compound & symmetry & functional & result & measured \\
\hline
CsKPo2 & No. 187 & hybrid DFT (HSE06) & calculated min. direct gap 1.09 eV; calculated Eg^SOC 0.09 eV; calculated Eg^dir (with SOC) 0.68 eV & - \\
Ba2GeS4 & No. 11 & hybrid DFT (HSE06) & calculated min. direct gap 3.49 eV; calculated Eg^SOC 3.49 eV & - \\
K2In2B2P4O16(OH)2 & No. 2 & hybrid DFT (HSE06) & calculated min. direct gap 6.34 eV; calculated Eg^SOC 6.32 eV & - \\
ZrS4Cl6 & No. 2 & hybrid DFT (HSE06) & calculated min. direct gap 2.21 eV; calculated Eg^SOC 2.20 eV & - \\
Cs6HF5 & C2/m & hybrid DFT (HSE06) & calculated min. direct gap 4.71 eV; calculated Eg^SOC 4.65 eV & - \\
Na3Ni3AsO8 & No. 2 & hybrid DFT (HSE06) & calculated min. direct gap 1.76 eV & - \\
HfS2 (hafnium disulfide) & No. 166 & hybrid DFT (HSE06) & calculated min. direct gap 2.77 eV; calculated Eg^SOC 1.81 eV; calculated Eg^dir (with SOC) 2.77 eV & HfS2 (P-3m1): band gap = 1.96 eV (n-type) \\
Na4MgSi2Te6 & No. 5 & hybrid DFT (HSE06) & calculated min. direct gap 2.62 eV; calculated Eg^SOC 2.42 eV; calculated Eg^dir (with SOC) 2.49 eV & - \\
Rb3CePu2Te6 & No. 12 & hybrid DFT (HSE06) & calculated min. direct gap 2.21 eV & - \\
CsRbGeOS2 & C2/m & hybrid DFT (HSE06) & calculated min. direct gap 4.11 eV; calculated Eg^SOC 4.07 eV & - \\
NaAgCaF4 & No. 74 & hybrid DFT (HSE06) & calculated min. direct gap 4.47 eV; calculated Eg^SOC 4.35 eV; calculated Eg^dir (with SOC) 4.35 eV & - \\
AlCrRhO6 & No. 102 & hybrid DFT (HSE06) & calculated min. direct gap 0.29 eV & - \\